Calculated properties

According to DFT (PBEsol), LuO3Y (No. 155) (remark: doubtful) has a hole mass (harmonic mean over directions) of 1.919 m_e.
At the PET-OMAD-S+D3(BJ) (machine-learned potential) level, Hf2O8TiZr (No. 12) shows a volume of 11.8 Å³/atom.
According to PBE+D3(BJ), ordered Mg0.25Zn0.75Se (No. 8) has a calculated smallest direct gap of 1.399 eV.
At the DFT-LDA level, Cl6MnSn (No. 146) shows a volume of 23.1 Å³/atom.